First-principles data

We ran r²SCAN on defect chalcopyrite Al$_2$ZnSe$_4$ and found that its m$_e$* (∥ ab) is 0.20 m_0 and its electron effective mass along c is 0.33 m_0.
We ran r²SCAN on monoclinic NbScSr$_2$O$_6$ (P2$_1$/c) and found that its effective electron mass along c* is 0.88 m_0, its electron effective mass along [010] is 0.95 m_0 and its effective electron mass in the a direction is 1.0 m_0.
We ran r2SCAN+rVV10 on orthorhombic ZnBaS$_2$ (Pnma) and found that its electron effective mass along [010] is 0.25 m_0, its electron effective mass along c is 0.91 m_0 and its effective electron mass in the a direction is 1.7 m_0.
We ran r2SCAN+rVV10 on C4H32N2O20P4Zn (P-1) and found that its electron effective mass at 20° from [1$\bar{1}$$\bar{1}$] is 0.64 m_0, its electron effective mass at 8° from [101] is 0.68 m_0 and its electron effective mass at 5° from [110] is 0.94 m_0.
We ran r²SCAN on monoclinic Ba$_2$GaO$_7$H$_7$ (C2/c) and found that its electron effective mass at 2° from [101] is 0.44 m_0, its electron effective mass along [010] is 0.45 m_0 and its electron effective mass at 9° from [10$\bar{1}$] is 0.46 m_0.
We ran r2SCAN+rVV10 on monoclinic C$_2$H$_8$AuClN$_4$S$_2$ (C2/c) and found that its electron effective mass along c is 0.45 m_0 and its effective mass of electrons normal to the (100) plane is 16 m_0.
We ran r2SCAN+U on monoclinic NaNi(SO$_4$)F·2H$_2$O (P2$_1$/m) and found that its effective electron mass at 7° to the ab-plane normal is 23 m_0.
We ran r²SCAN on trigonal Ti$_2$CaBa$_3$O$_8$ (P$\bar{3}$m1) and found that its m$_e$* (∥ ab) is 1.8 m_0 and its electron effective mass along c is 1.2 m_0.
We ran r2SCAN+rVV10 on tetragonal LiK$_5$O$_2$S (P4/mmm) and found that its m$_e$* (∥ ab) is 0.56 m_0 and its electron effective mass along c is 0.49 m_0.
We ran r2SCAN+U+rVV10 on monoclinic VNaRb$_2$I$_6$ (C2/m) and found that its electron effective mass along [010] is 1.4 m_0 and its effective mass of electrons at an angle of 5° to the crystallographic c axis is 26 m_0.
When FrAuBr3 (I4/mmm) is calculated with r2SCAN+rVV10, the m$_e$* (∥ ab) is 0.14 m_0.
When orthorhombic PbOHBr (Pnma) is calculated with r²SCAN, the electron effective mass along [010] is 0.46 m_0, the effective electron mass in the a direction is 0.93 m_0 and the electron effective mass along c is 2.7 m_0.
We ran r2SCAN+rVV10 on monoclinic PaCaCs$_2$Se$_4$ (P2/m) and found that its electron effective mass at 4° from [101] is 0.84 m_0, its electron effective mass along [010] is 1.2 m_0 and its electron effective mass at 6° from [10$\bar{1}$] is 3.2 m_0.
When monoclinic C$_4$H$_7$LiO$_2$ (P2$_1$/c) is calculated with r2SCAN+rVV10, the electron effective mass along [010] is 2.1 m_0 and the electron effective mass along c is 2.5 m_0.
When monoclinic C$_{13}$H$_{14}$N$_2$O$_2$S (P2$_1$) is calculated with r2SCAN+rVV10, the electron effective mass at 16° from [10$\bar{1}$] is 1.7 m_0, the electron effective mass along [010] is 2.6 m_0 and the electron effective mass at 13° from [101] is 3.8 m_0.
When tetragonal CdCeAsO (P4/nmm) is calculated with r²SCAN, the m$_e$* (∥ ab) is 1.1 m_0 and the electron effective mass along c is 4.7 m_0.
When triclinic C$_{11}$H$_8$Cl$_2$N$_2$O$_2$ (P$\bar{1}$) is calculated with r2SCAN+rVV10, the electron effective mass along a direction 3° from [100] is 1.1 m_0 and the effective mass of electrons (3° from the normal to the a–c plane) is 9.2 m_0.
We ran r²SCAN on RaNiIO6 (P312) and found that its m$_e$* (∥ ab) is 2.5 m_0 and its electron effective mass along c is 5.8 m_0.
When tetragonal Sr$_2$K$_3$Cl$_7$ (I4/mmm) is calculated with r2SCAN+rVV10, the m$_e$* (∥ ab) is 0.48 m_0 and the electron effective mass along c is 0.58 m_0.
When orthorhombic BiEu$_2$CaNa$_3$Sb$_2$ (Amm2) is calculated with r2SCAN+rVV10, the effective electron mass in the a direction is 0.097 m_0, the electron effective mass along c is 1.1 m_0 and the electron effective mass along [010] is 2.7 m_0.
We ran r2SCAN+rVV10 on orthorhombic HgCsSbTe$_3$ (Cmc2$_1$) and found that its electron effective mass along c is 0.049 m_0 and its effective electron mass in the a direction is 0.67 m_0.
We ran r2SCAN+rVV10 on monoclinic NpRb$_3$S$_4$ (P2/c) and found that its electron effective mass along c is 1.8 m_0 and its electron effective mass along [010] is 8.7 m_0.
We ran r²SCAN on trigonal AlSrGeH (P3m1) and found that its m$_e$* (∥ ab) is 0.22 m_0 and its electron effective mass along c is 1.4 m_0.
When Gd2H4Se (R-3m) is calculated with r²SCAN, the m$_e$* (∥ ab) is 1.9 m_0 and the electron effective mass along c is 1.7 m_0.
When trigonal V$_3$K$_6$Cl$_{14}$ (P3) is calculated with r2SCAN+U+rVV10, the m$_e$* (∥ ab) is 14 m_0 and the electron effective mass along c is 1.3 m_0.
When GaAlO3 (R32) is calculated with r²SCAN, the m$_e$* (∥ ab) is 0.33 m_0 and the electron effective mass along c is 0.37 m_0.
We ran r2SCAN+U on BaCo2(P2O7)2 (P-1) and found that its electron effective mass at 28° from [1$\bar{1}$0] is 44 m_0.
When orthorhombic SnPO$_4$F (Pnma) is calculated with r²SCAN, the electron effective mass along [010] is 0.36 m_0, the effective electron mass in the a direction is 0.54 m_0 and the electron effective mass along c is 0.64 m_0.
When Cu1 Dy3 Ge1 Se7 (P6_3) is calculated with r²SCAN, the m$_e$* (∥ ab) is 0.69 m_0 and the electron effective mass along c is 0.33 m_0.
When tetragonal Ge$_3$O$_4$ (P4$_2$/mbc) is calculated with r²SCAN, the m$_e$* (∥ ab) is 0.39 m_0 and the electron effective mass along c is 0.40 m_0.
We ran r2SCAN+rVV10 on monoclinic Nb$_2$RbPSe$_{10}$ (Pc) and found that its effective mass of electrons at an angle of 2° to the crystallographic c axis is 1.9 m_0, its electron eff. mass (2° off the (100) normal) is 7.9 m_0 and its electron effective mass along [010] is 11 m_0.
When triclinic Tc$_2$O$_3$F$_2$ (P$\bar{1}$) is calculated with r²SCAN, the electron effective mass at 5° from [11$\bar{1}$] is 0.96 m_0, the electron effective mass at 7° from [111] is 1.6 m_0 and the electron effective mass at 9° from [1$\bar{1}$0] is 3.5 m_0.